DFT results

* amorphous Al2O3 with 7.2 OH per nm², reaction [C4H4N]* + MoO2Cl2 → Cl* + [C4H4N]MoO2Cl at a full inhibitor layer of pyrrole (bound by pyrrole + OH* → C4H4N* + H2O; 2.7 per nm²), 1.11 nm² cell, gas at 10 Pa: transition-state theory on HSE06-D3(BJ)//r²SCAN+rVV10 (remark: not checked against measurements; one patch of a glass that a learned potential made; the slab has a lower form; with estimated vibrations) log10 of the rate constant of the reaction from the adsorbed state in s⁻¹ (400 °C) 2.3
* cubic Cu (copper) in Fm-3m, Cu-site Sc impurity at the edge dislocation (b = 1/2⟨110⟩), Burgers vector 1/2⟨110⟩, line along ⟨112⟩, glide plane (111), one defect per 8.7 Å of line: DFT-PBEsol (remark: the same calculation in r2SCAN missed its lab check) binding energy to the dislocation (positive if they attract) 0.50 eV
* bare W(110), reaction Hf(NEtMe)4 → C12H31HfN4* + H* (by C-H scission; Hf(NEtMe)4 = tetrakis(ethylmethylamido)hafnium) at a full inhibitor layer of 3-hexyne (bound by hexyne → C6H9* + ½ H2; 3.4 per nm²), less one molecule per cell,, 1.48 nm² cell: r²SCAN+rVV10 reacting C-H distance at the transition state 1.52 Å, reacting H-W distance at the transition state 1.92 Å, reacting C-W distance at the transition state 2.50 Å
* second intermediate in the aqueous oxidation of the Ge-Si bond of Ge(OH)3-SiH3 (a cluster model of SiGe) by H2O2, 3 further explicit waters, etchant at 1 mol/L, multistep oxidation; at this point: with the bond broken and nothing in its place: B3LYP-D4/C-PCM Ge-Si distance (bond to the leaving group) 5.888 Å
* Ir(111) surface, no adsorbates or surface termination groups, reaction Cl* + H* → HCl (ligand's removal by adsorbed hydrogen; following HCl → Cl* + H*), 1.02 nm² cell: RPBE//r²SCAN+rVV10 (remark: not checked against measurements) reaction energy (to the separated products) 0.56 eV, reaction energy (to the adsorbed products, before desorption) 0.83 eV, desorption energy of the gaseous product -0.27 eV
* amorphous phase of In-Ga-Zn-O with 2:3:1 cation stoichiometry, Ga atom (bonded to 5 O at 1.87 to 2.03 Å), defect-free, quenched sample 1: r²SCAN with semicore states (remark: such values missed their lab check; a learned potential made the glass) quadrupole coupling C_Q of ⁷¹Ga 29.9 MHz
* hydroxylated (101) surface of α-cristobalite SiO2, 4.9 OH nm⁻², all single silanols, reaction O-BCl2* + NH3 → O-BCl(NH2)* + HCl (co-reactant's ligand exchange; following O-H* + BCl3 → O-BCl2* + HCl; the grafted B is bonded to one O of the surface), 1.63 nm² cell: ωB97M-V//r²SCAN+rVV10 with a CCSD(T) cluster correction (remark: r2SCAN+rVV10 missed its lab check on barriers) activation barrier (from the adsorbed state) 1.09 eV, transition-state energy (relative to the separated reactants) -0.41 eV
* reaction MoOCl4(g) + 6 Si2Cl6(g) + H2(g) → MoSi2(s) + 10 SiCl4(g) + H2O(g): r²SCAN+rVV10//rev-vdW-DF2 (remark: this method missed its lab check, putting depositions too far uphill) electronic reaction energy -4.88 eV, reaction free energy with each gas at 1 bar (200 °C) -6.28 eV, reaction free energy with each gas at 1 bar (300 °C) -6.56 eV, reaction free energy with each gas at 1 bar (400 °C) -6.83 eV
* silicon (100) surface, 2×1 dimer reconstruction, with one chlorine atom on each dimer atom, reaction Cl* + SiH4 → H* + SiH3Cl, 1.18 nm² cell, gas at 10 Pa: transition-state theory on ωB97M-V//r²SCAN+rVV10 (remark: r2SCAN+rVV10 missed its lab check on sticking probabilities) Arrhenius activation energy of the reaction from the adsorbed state (250 °C) 1.63 eV, log10 of the rate constant of the reaction from the adsorbed state in s⁻¹ (250 °C) -5.2, log10 of the reverse rate constant in s⁻¹ (250 °C) -2.6, log10 of the reaction probability per collision (250 °C) -17.9
* bare (0001) face of ruthenium, (ethylcyclopentadienyl)(pyrrolyl)ruthenium adsorbed on a full inhibitor layer of acetylacetone (enol) (bound by Hacac → C5H7O2* + ½ H2; 2.5 per nm²), 1.57 nm² cell: r²SCAN+rVV10 shortest distance from the molecule's H to an inhibitor's O 2.33 Å, height of the precursor's Ru above the undisturbed layer's top heavy atom 0.0 Å, net Bader charge of the adsorbed molecule 0.00 e
* monoclinic HfZrO4 (HZO) in P2_1, Zn(Hf), an ordered alloy, in the growth that favours it most, with chemical potentials relative to the elements of -2.18 eV for Zn and -9.21 eV for Hf: r²SCAN with HSE06 band edges (remark: not checked against measurements) formation energy with Fermi level at valence band top (charge 0) 3.43 eV, formation energy with Fermi level at valence band top (charge -2) 5.94 eV, formation energy with Fermi level in mid gap 0.23 eV
* SiO2 on Si0.75Ge0.25(001) strained to Si, Si atom (bonded to 1 H at 1.61 Å, 3 Si at 2.34 to 2.36 Å and 1 Ge at 2.61 Å; bonded to the added H; 4.4 Å into the Si0.75Ge0.25 from the interface) at interstitial H (charge -1; 3.4 Å into the Si0.75Ge0.25 from the interface) in a stack: r²SCAN ΔSCF on HSE06 geometries (remark: atoms' shifts narrowly missed their lab check; one small model of the interface; the alloy is an ordered stand-in; the frozen core made Si's shifts 12% too large in test molecules) core-level Si 2p binding-energy shift (relative to the same atom without the defect) -0.51 eV
* amorphous In-Ga-Zn oxide (In:Ga:Zn = 1:1:4), O atom (bonded to 3 Zn; 3.48 Å from the defect) at an O vacancy (charge 0; the missing O was bonded to 4 Zn; nearest metals Zn at 1.7 Å, Zn at 1.9 Å, Zn at 1.9 Å, Zn at 3.0 Å and In at 3.4 Å): HSE06 on r²SCAN geometries (remark: such values missed their lab check; a learned potential made the glass) quadrupole coupling C_Q of ¹⁷O 2.54 MHz
* amorphous Si3N4 film surface with NH2 and NH site densities of 4.3 and 4.3 nm⁻², respectively, reaction N-H* + Ru(EtCp)(dmpd) → N-Ru(EtCp)* + Hdmpd (Ru(EtCp)(dmpd) = (2,4-dimethylpentadienyl)(ethylcyclopentadienyl)ruthenium) at a full inhibitor layer of acetic acid (bound by AcOH + NH2* → C2H3O2* + NH3; 4.3 per nm²), less one molecule per cell,, 1.16 nm² cell, gas at 10 Pa: transition-state theory on ωB97M-V//r²SCAN+rVV10 (remark: not checked against measurements; from a constrained structure, not a true saddle; its edge-sharing tetrahedra may be unusually reactive; one patch of a glass that a learned potential made; the slab has a lower form; with estimated vibrations) Arrhenius activation energy of the reaction from the adsorbed state (250 °C) 3.12 eV, log10 of the rate constant of the reaction from the adsorbed state in s⁻¹ (250 °C) -15.7, log10 of the reverse rate constant in s⁻¹ (250 °C) 7.1, log10 of the reaction probability per collision (250 °C) -24.6
* adsorbate-free Mo (110) facet, C atom (bonded to H and 2 C, and to 2 Mo of the surface) of intact adsorbed PhSH, coverage 0.89 per nm²: r²SCAN on r²SCAN+rVV10 geometries (remark: at best metastable, as a reacted form is lower) Bader charge of C (ground state) -0.26 e, Bader charge of C (with the core hole, counting its charge) -1.22 e, adsorbate's gain of Bader electrons with the core hole (which overstates the charge transfer) 0.84
* loss of O⁻ from SeO2(OH)2 on gas-phase electron attachment to leave neutral SeO(OH)2: ωB97M-V//ωB97X-D3(BJ) (remark: not checked against measurements) thermochemical threshold energy at 0 K 0.92 eV
* the reaction Rh(CH2CHCHCH2)* + O* → Rh(CH2CHCCH2)* + OH* on Rh(211): harmonic transition-state theory on optB88-vdW//rev-vdW-DF2 (remark: the same calculation in rev-vdW-DF2 missed its lab check on barriers) log10 of the forward rate constant in s⁻¹ (200 °C, per site at unit coverages) -3.8, log10 of the forward rate constant in s⁻¹ (300 °C, per site at unit coverages) -0.9, log10 of the forward rate constant in s⁻¹ (400 °C, per site at unit coverages) 1.1, log10 of the backward rate constant in s⁻¹ (300 °C, per site at unit coverages) -0.4
* reaction CH2CH* → CH2* + CH* on Si-terminated PtSi(011) (axes b < a < c): harmonic transition-state theory on optB88-vdW//rev-vdW-DF2 (remark: the same calculation in rev-vdW-DF2 missed its lab check on barriers) log10 of the forward rate constant in s⁻¹ (200 °C) -10.9, log10 of the forward rate constant in s⁻¹ (300 °C) -6.9, log10 of the forward rate constant in s⁻¹ (400 °C) -4.1
* amorphous phase of In-Ga-Zn-O with 2:1:1 cation stoichiometry, O atom (bonded to 1 In, 1 Ga and 1 Zn; 2.66 Å from the defect) at interstitial H (charge +1; as a hydroxyl; nearest metals Ga at 2.3 Å, In at 2.4 Å, Ga at 2.5 Å, Ga at 2.8 Å and In at 3.0 Å): LAK on r²SCAN geometries (remark: such values missed their lab check; a learned potential made the glass) quadrupole coupling C_Q of ¹⁷O -4.35 MHz
* the aqueous conversion of [Ce(OH)2(H2O)5]⁺ (distorted capped trigonal prismatic, doublet) to [Ce(OH)2(H2O)4]⁺ (octahedral, doublet), balanced by liquid water: LC-ωPBE-D3(BJ)/SMD//B3LYP-D4 with no outer waters (remark: not checked against measurements) standard Gibbs energy change at 25 °C -8.4 kJ/mol
* 4H-silicon carbide, Ni(i), in the growth that favours it most, with chemical potentials relative to the elements of -0.49 eV for Ni: r²SCAN with HSE06 band edges (remark: a lower state may be missing; not checked against measurements) formation energy with Fermi level at valence band top (charge +2) 3.32 eV, formation energy with Fermi level at valence band top (charge +1) 3.61 eV, formation energy with Fermi level at valence band top (charge 0) 4.30 eV, formation energy with Fermi level in mid gap 4.30 eV
* gas-phase dissociation GaCl(NMe2)2 → GaCl(NMe2) + NMe2: PBE0-D3(BJ)//ωB97X-D3(BJ) (remark: not checked against measurements) bond dissociation energy at 0 K 2.95 eV
* gaseous AlCl2(NSi2H6)⁺, doublet, cation of: dichloro(disilylamido)aluminium: ωB97X-D3(BJ) Hirshfeld charge on the Al atom 0.65 e, Hirshfeld charge on each Cl atom -0.09 e, Hirshfeld charge on the disilylamido ligand 0.53 e, Hirshfeld spin population on the Al atom 0.04, Hirshfeld spin population on each Cl atom 0.01, Hirshfeld spin population on the disilylamido ligand 0.94
* Si in place of one Ti atom 2.8 Å below the Si/Ti-terminated C54-TiSi2(131) surface, axes a < b < c, Si relaxes off the site: RPBE on rescaled rev-vdW-DF2 geometries (remark: the same calculation in rev-vdW-DF2 missed its lab check on pure metals; metastable, as a structure with a displaced host atom lies lower) substitution energy (Si taken from solid Si, Ti returned to solid Ti) 3.54 eV, segregation energy (from the like site 4.6 Å deep, negative if this site is favored) -0.17 eV